First-principles data

We ran MACE-MPA-0+D3(BJ) (machine-learned potential) on IrLa6O12 (R-3) (ε = +2.4% along [0001], all other strain components zero) (remark: without LO-TO splitting) and found that its highest zone-center phonon frequency is 574 cm⁻¹.
When PtZr2S4Se2 (P3m1) is calculated with r²SCAN+D3(BJ) (remark: without LO-TO splitting), the highest zone-center phonon frequency is 347 cm⁻¹.
We ran HSE06 hybrid DFT on AlCaAs (I4/mmm) (remark: without LO-TO splitting) and found that its highest zone-center phonon frequency is 255 cm⁻¹.
When NbInMg2O6 (R3) (at the lattice parameters of Mg2LaNbO6) is calculated with r2SCAN meta-GGA (remark: without LO-TO splitting), the highest zone-center phonon frequency is 712 cm⁻¹.
We ran DFT (PBEsol) on CdAg2GeSeTe3 (Cm) (ε = +2% along [100], all other strain components zero) (remark: without LO-TO splitting) and found that its highest zone-center phonon frequency is 227 cm⁻¹.
When Ag3PS4 (Pmn21) (ε_biax = -0.5% in the (100) plane) is calculated with DFT (PBEsol) (remark: without LO-TO splitting), the highest zone-center phonon frequency is 522 cm⁻¹.
We ran r2SCAN meta-GGA on AlWN3 (Ama2) (remark: without LO-TO splitting) and found that its highest zone-center phonon frequency is 1180 cm⁻¹.
When D022 Pd3Ta is calculated with DFT-LDA (remark: without LO-TO splitting), the highest zone-center phonon frequency is 225 cm⁻¹.